Simulation summary

B1 scandium mononitride, -3.6% strain applied along the [110] axis by PET-OMat-S (machine-learned potential) => energy relative to the unstrained cell 18.62 meV/atom, uniaxial stress, positive in tension -14.68 GPa
HfTiSO (P3m1) by PBEsol (remark: without LO-TO splitting) => top optical phonon 397 cm⁻¹
Mn6SnGe (P4/mmm) by SevenNet-l3i5 (machine-learned potential) (remark: not the ground state) => elastic constant C44 89.21 GPa, Poisson's ratio (Hill average) 0.257, longitudinal speed of sound in a polycrystal 4.765 km/s, transverse speed of sound in a polycrystal 2.727 km/s, elastic Debye temperature 378.4 K
Ti2AlO4 (Fd-3m, #227) by PBE => calculated band gap 0.0 eV
NiTi (P21/m, #11), (010) in-plane biaxial strain of -4.5%, no out-of-plane cell relaxation by PET-MAD-S 1.6 (machine-learned potential) => energy relative to the unstrained cell 58.14 meV/atom, mean in-plane stress, positive in tension -16.71 GPa
KBiTi2O6 (P4/mmm, #123) by PBE => volume 12 Å³ per atom
SiC (P-6m2) by PBEsol => density 3.722 g/cm³, mean distance to the nearest neighbour 2.080 Å, lattice constant a 2.844 Å, lattice constant c 2.554 Å, shortest distance from Si to another atom 2.080 Å [experimental value: SiC (hexagonal, P63mc): density 3.17 g/cm³ (single crystal)]
Sb2S3 (antimony sulfide), 2D slab by HSE06 => calculated band gap 1.2 eV
FeCoO2 (P4/mmm, #123) by LAK (remark: not the ground state) => density of states within about 0.2 eV of the Fermi level 0.410 states/eV per atom, mean Fermi velocity 2.086 10⁵ m/s, spin polarisation near the Fermi level -100 %, largest spin moment on one atom 3.843 μB
Al2AsSb (R3m, #160), under biaxial strain of +2% in the (11-20) plane by PBE (remark: without LO-TO splitting) => top optical phonon 332 cm⁻¹
HfPtSi (F-43m, #216) by PBE => calculated smallest direct gap 2.143 eV
BiCuSeO (P4/nmm), -2% biaxial strain in the (110) plane by HSE06 => calculated smallest direct gap 1.399 eV
WMo3N4 (P2/m, #10), under biaxial strain of -1.2% in the (010) plane by r²SCAN => volume 10 Å³ per atom
Mo2S3Se (P-3m1, #164), under biaxial strain of +3% in the (0001) plane by PBE+D3(BJ) => lattice constant a 3.274 Å, lattice constant c 24.24 Å, density 5.417 g/cm³, mean distance to the nearest neighbour 2.444 Å, shortest distance from Mo to its first shell of neighbours 2.420 Å, longest distance from Mo to its first shell of neighbours 2.535 Å
Nb4As2O (P-6m2), on the lattice of Nb4P2O by PBEsol => mean distance to the nearest neighbour 2.243 Å, mean distance from the As site to its 6 nearest neighbours 2.534 Å
LaTiAl2O6 (I-42m), at 1.5 GPa by HSE06+D3(BJ) => calculated band gap 2.4 eV